{"formula": "AlGaN3Sc", "sg": "I4mm, No. 107", "xc": "SCAN", "calculated minimum vertical band gap [eV]": 1.228}
{"formula": "GaAlAsSb", "sg": "P3m1", "case": "Si substituting for Ga, 1 in 9", "xc": "PBE", "calculated energy gap between occupied and unoccupied states [eV]": 0.000}